DFT results

| Crystal | Space group | Case | Functional | Result | observed |
|---|---|---|---|---|---|
| trigonal Li2Mg2Zr2Ir2Sn3 | P-3m1 | - | r2SCANh | ρ 7.72 g/cm³; E_hull (compound itself excluded from the hull) 197 meV/atom | - |
| ZnWN2 | P63/mmc | - | r2SCAN | shear modulus G 126 GPa; E-modulus 330 GPa | - |
| ZrN | P63/mmc | - | r2SCAN | ρ 7.23 g/cm³; E_hull (compound itself excluded from the hull) -92 meV/atom; E_coh per atom 7.19 eV/atom; D(EF) 0.10 per eV per atom | ZrN (cubic, Fm-3m): cohesive energy = 7.51 eV per atom (atomization energy from thermochemical data at 298 K); ZrN (rocksalt, Fm-3m): density = 7.3 g/cm³ (X-ray density) |
| orthorhombic Ba2CuTeO6 | Cmc21 | temperature: 300, mass of: Te, mass: 183.8 | Boltzmann equation in the hybrid HSE06, with Te's mass set to 183.8 | HSE06-BTE average phonon linewidth normalized by frequency at room temperature with mass substitution on one element 2.93 %; relative coherence contribution to the lattice thermal conductivity at room temperature (BTE, HSE06, mass of one element modified) 15.07 %; 4ph share of the total scattering rate of heat-carrying phonons at room temperature (HSE06 phonon BTE, mass substitution on one element) 9.8 %; Λ50% of κL accumulation (300 K, BTE, HSE06, one element's mass changed) 16.8 nm | - |